Q: What does B2GP-PLYP-D3(BJ)//ωB97X-D3(BJ) give for the gas-phase dissociative ionization e⁻ + MoCl(NCMe) → Mo(NCMe) + Cl⁺ + 2 e⁻ (NCMe: acetonitrile) (remark: not checked against measurements; a ground state's spin is unsure)?
A: The 0 K thermochemical threshold energy is 17.46 eV.

Q: What does r2SCAN-D4//ωB97X-D3(BJ) give for the gas-phase dissociative electron attachment e⁻ + SiMe3(OiPr) → SiMe3⁻ + OiPr (remark: not checked against measurements)?
A: The 0 K thermochemical threshold energy is 4.10 eV.

Task: estimate the PBE0-D3(BJ)//ωB97X-D3(BJ) result for the Ru(O)H⁻ + O dissociation channel of electron attachment to an isolated RuO<sub>2</sub>H molecule (remark: not checked against measurements; a ground state's spin is unsure).
Answer: 0 K thermochemical threshold energy 3.62 eV

Q: What does ωB97M-V//ωB97X-D3(BJ) give for the gas-phase dissociative ionization e⁻ + YCl2I → YClI⁺ + Cl + 2 e⁻ (remark: not checked against measurements)?
A: The 0 K thermochemical threshold energy is 11.88 eV.

Task: estimate the CCSD(T)//ωB97X-D3(BJ) result for the reaction In(NCO)<sub>2</sub>(g) + e⁻ → In(NCO)(g) + NCO⁻(g) (remark: not checked against measurements).
Answer: 0 K thermochemical threshold energy -1.90 eV

Q: What does PBE0-D3(BJ)//ωB97X-D3(BJ) give for the formation of neutral Cl and a weakly bound [GeCl(thf)]⁻ fragment cluster by DEA to GeCl<sub>2</sub>(thf) in the gas phase (thf: tetrahydrofuran) (remark: not checked against measurements)?
A: The 0 K thermochemical threshold energy is 3.20 eV.

Q: What does r2SCAN-D4//ωB97X-D3(BJ) give for the gas-phase dissociative ionization e⁻ + AuMe → Au + CH3⁺ + 2 e⁻ (remark: not checked against measurements)?
A: The 0 K thermochemical threshold energy is 12.86 eV.

Task: estimate the B2GP-PLYP-D3(BJ)//ωB97X-D3(BJ) result for the gas-phase dissociative electron attachment e⁻ + CuO2 → CuO + O⁻ (remark: not checked against measurements; the double hybrid and the other functionals disagree; a ground state's spin is unsure).
Answer: 0 K thermochemical threshold energy 0.32 eV

Q: What does r2SCAN-D4//ωB97X-D3(BJ) give for the reaction Y(OH)<sub>2</sub>(g) + e⁻ → Y(OH)(g) + OH⁻(g) (remark: not checked against measurements)?
A: The 0 K thermochemical threshold energy is 3.64 eV.

Task: estimate the ωB97M-V//ωB97X-D3(BJ) result for the HfCl<sub>2</sub>(NH<sub>3</sub>) + Cl⁻ channel of DEA to gaseous HfCl<sub>3</sub>(NH<sub>3</sub>) (remark: not checked against measurements; spin-contaminated).
Answer: 0 K thermochemical threshold energy 1.72 eV

Task: estimate the ωB97M-V//ωB97X-D3(BJ) result for the gas-phase dissociative ionization e⁻ + HCOOMe → CH2OCHO⁺ + H + 2 e⁻ (parent molecule: methyl formate).
Answer: 0 K thermochemical threshold energy 11.96 eV

Q: What does ωB97M-V//ωB97X-D3(BJ) give for the gas-phase ion-pair dissociation e⁻ + In(O)H → InH⁺ + O⁻ + e⁻ (remark: not checked against measurements)?
A: The 0 K thermochemical threshold energy is 9.80 eV.

Q: What does B2GP-PLYP-D3(BJ)//ωB97X-D3(BJ) give for the gas-phase ion-pair dissociation e⁻ + InHCl → InH⁺ + Cl⁻ + e⁻ (remark: not checked against measurements)?
A: The 0 K thermochemical threshold energy is 7.10 eV.

Task: estimate the PBE0-D3(BJ)//ωB97X-D3(BJ) result for the gas-phase dissociative ionization e⁻ + Ru(allyl)2(CO) → Ru(allyl)(CO)⁺ + allyl + 2 e⁻ (remark: not checked against measurements).
Answer: 0 K thermochemical threshold energy 9.80 eV

Q: What does ωB97M-V//ωB97X-D3(BJ) give for the gas-phase dissociative ionization e⁻ + Mo(iPrCp)H2 → Mo(iPrCp)H⁺ + H + 2 e⁻ (remark: not checked against measurements; a ground state's spin is unsure)?
A: The 0 K thermochemical threshold energy is 8.90 eV.

Q: What does B2GP-PLYP-D3(BJ)//ωB97X-D3(BJ) give for the gas-phase ion-pair formation e⁻ + MePO3H2 → CH3PO2OH⁺ (rearranged) + H⁻ + e⁻ (parent molecule: methylphosphonic acid) (remark: not checked against measurements)?
A: The 0 K thermochemical threshold energy is 11.97 eV.